DFT results

cubic ZrC in Fm-3m, No. 225, chromium impurity atoms dissolved, chemical potentials bounded by the elemental phases or spontaneous vacancy formation, competing compounds not considered
functional: r²SCAN
remark: this method missed its lab check; this route is in doubt
Zr-rich equilibrium activation enthalpy of diffusion via V_Zr, with its most stable site as the zero of energy: 10.97 eV
equilibrium activation energy Q for diffusion via Zr vacancies in the C-rich limit, measured from its lowest-energy site: 9.83 eV